Calculated properties

interstitially incorporated C close to where the SiO2 film meets the 4H-SiC(11-20) substrate, 0.7 Å from interface 2 on the a-SiO2 side, q = +2: 1 C + 1 O neighbours, q = -2: 1 O + 2 Si neighbours | TASK (remark: one site in one model; includes a wider rearrangement of the stack; the same calculation in HSE06 missed its lab check) | effective correlation energy U (charge +1) -1.21 eV | effective correlation energy U (charge 0) 3.06 eV